Calculated properties

Formula	Case	Functional	Remark	Result
process SiH2I(g) + e⁻ → SiHI(g) + H⁺(g) + 2e⁻	-	r²SCAN-D4//ωB97X-D3(BJ)	not checked against measurements	thermochemical threshold Eth(0 K) 16.33 eV
gaseous Nb(NtBu)Cl2⁻	triplet, anion of: (tert-butylimido)dichloroniobium	B2GP-PLYP-D3(BJ)//ωB97X-D3(BJ)	the singlet is spin-contaminated, so the true gap may differ much; a ground state's spin is unsure	E(singlet) − E(triplet) 0.08 eV
aq. H2O2 oxidation of InCl2(H2O)-AsH2 (In-As bond, InAs cluster model)	stepwise oxidation mechanism, 3 additional explicit waters, etchant concentration 1 mol/L	ωB97M-V/SMD//B3LYP-D4	this method missed its lab check; probably too high, as this functional overestimates saddles with a long O-O bond; includes the metal's uptake of water; the metal may hold too few waters	Gibbs energy of the first transition state relative to the separated reactants (As-O forms, O-O breaks and 3 H transfers, 25 °C) 116.6 kJ/mol
cubic diamond (carbon)	point defect Br_C	G0W0 from r²SCAN + r²SCAN relaxation energies	the host's gap may be too narrow; not converged with the cell's size; not checked against measurements	(+/0) charge transition level above the VBM 3.33 eV